Simulation summary

Q: What does HSE give for SrSbO2Cl (space group P2_1/m)?
A: The lattice constant a is 6.927 Å, the lattice constant b is 4.159 Å, the lattice constant c is 7.715 Å, the density is 4.261 g/cm³, the mean distance to the nearest neighbour is 2.266 Å and the β of the conventional cell is 103.9 °.

Task: estimate the r²SCAN result for In2GaAl3P6 (space group C2).
Answer: lattice constant a 5.605 Å, lattice constant b 16.89 Å and lattice constant c 5.606 Å